First-principles data

crystal & system & theory & remark & closest Mn-Mn approach [Å] & d$_{min}$(Mn-Ir) [Å] & Mn solute Bader net charge [e] & solute-induced expansion normal to the boundary (relative to the clean boundary) [Å] & local magnetic moment on the Mn solute [Bohr magnetons] \\
\hline
fcc Ir Σ9 (114)[1-10] symmetrical tilt grain boundary containing Mn & substitutional (Ir replaced), solute loading 3.19 atoms per nm² & DFT (r2SCAN) & a lower structure may exist & 2.72 & 2.74 & 0.97 & -0.02 & 3.98 \\